Q: What does DFT-r2SCAN give for La$_2$Rh$_3$C$_2$ [P1]?
A: The mass density is 8.60 g/cm³, the decomposition energy (negative if stable) is 67 meV per atom, the atomization energy per atom is 6.13 eV atom⁻¹ and the density of states at the Fermi level is 0.30 per eV per atom.

Task: estimate the r2SCAN+rVV10 result for Ag3ZrNbS5 [Pc].
Answer: mass density 5.44 g/cm³, decomposition energy (negative if stable) 34 meV per atom, atomization energy per atom 4.69 eV atom⁻¹ and density of states at the Fermi level 0.11 per eV per atom

Task: estimate the DFT-r2SCAN result for Ti₄NbWN₆ [Cm].
Answer: mass density 7.78 g/cm³, decomposition energy (negative if stable) 113 meV per atom, atomization energy per atom 6.64 eV atom⁻¹ and density of states at the Fermi level 0.38 per eV per atom

Q: What does DFT-r2SCAN give for V4MnFe2 [C2/m]?
A: The mass density is 6.86 g/cm³, the decomposition energy (negative if stable) is 83 meV per atom, the atomization energy per atom is 4.52 eV atom⁻¹ and the density of states at the Fermi level is 0.72 per eV per atom.

Task: estimate the r2SCAN+U result for NbW$_3$O$_8$ [Pmmm].
Answer: mass density 9.08 g/cm³ and density of states at the Fermi level 0.156 per eV per atom

Q: What does DFT-r2SCAN give for HfAlC [P3]?
A: The mass density is 8.63 g/cm³, the decomposition energy (negative if stable) is 41 meV per atom, the atomization energy per atom is 6.56 eV atom⁻¹ and the density of states at the Fermi level is 0.11 per eV per atom.

Q: What does DFT-r2SCAN give for Ba$_2$CaMnSe$_4$ [Cmc2$_1$]?
A: The mass density is 4.62 g/cm³, the decomposition energy (negative if stable) is 63 meV per atom and the atomization energy per atom is 4.41 eV atom⁻¹.

Q: What does r2SCAN+U give for HfMoO4 [P21/c]?
A: The mass density is 7.74 g/cm³ and the decomposition energy (negative if stable) is 53 meV per atom.

Q: What does DFT-r2SCAN give for CuAlSn$_2$ [Imm2]?
A: The mass density is 5.46 g/cm³, the decomposition energy (negative if stable) is 258 meV per atom, the atomization energy per atom is 3.36 eV atom⁻¹ and the density of states at the Fermi level is 0.16 per eV per atom.

Q: What does r2SCAN+rVV10 give for RbNdTa2O6 [Pmma]?
A: The mass density is 8.79 g/cm³, the decomposition energy (negative if stable) is 104 meV per atom and the density of states at the Fermi level is 0.32 per eV per atom.

Task: estimate the r2SCAN+U result for Cu$_2$Co$_3$O$_4$ [R$\bar{3}$m].
Answer: mass density 6.13 g/cm³, decomposition energy (negative if stable) 157 meV per atom and density of states at the Fermi level 0.20 per eV per atom

Task: estimate the DFT-r2SCAN result for VCu2Au [P4/mmm].
Answer: mass density 11.01 g/cm³, decomposition energy (negative if stable) 150 meV per atom, atomization energy per atom 3.90 eV atom⁻¹ and density of states at the Fermi level 0.62 per eV per atom